Simulation summary

* *AlClF → *AlF + *Cl on the Al/Ir-terminated IrAl(110) facet: rev-vdW-DF2 (remark: this method missed its lab check) activation energy from the adsorbed reactant 0.41 eV